With r²SCAN+rVV10, we obtain for a free-standing Hf0.5Zr0.5O2 slab (parent phase: antipolar orthorhombic Pbca, orientation: (100), cation layers: 6) (indexed on a 10.0 × 5.2 × 5.1 Å cell, Hf and Zr in alternate planes, with 1 NH3 taken up on each face per 27 Å² cell) (remark: not checked against measurements; the bare film is only metastable) a ΔE_ads per NH3 vs. the bare slab (exothermic if negative) of -1.669 eV.
With PBEsol on r²SCAN+rVV10 geometries, we obtain for an isolated slab with 6 metal-atom layers built from bulk P42/nmc ZrO2 in the (001) orientation (indexed on a 3.6 × 3.6 × 5.2 Å cell, with 1 × (O replaced by 2 F) on each face per 26 Å² cell) (remark: not checked against measurements; the film left that phase as it relaxed, and what it became depends on the search; the bare film is only metastable) a surface reaction energy for HF on the bare film, per O swapped for 2 F with H2O eliminated (negative if downhill) of -2.600 eV.
Calculations on an unsupported 3-cation-layer (001) slab cleaved from ferroelectric o-HfO2 (Pca21) (polar axis c, with 1 × (OH⁻ added on the positive face and H⁺ added on the negative face) per 26 Å² cell) with r²SCAN on r²SCAN+rVV10 geometries (remark: not checked against measurements; the bare film is only metastable) yield a ΔE_rxn per pair of charges added to the faces (clean-slab reference, H2O consumed, exothermic if negative) of -3.549 eV.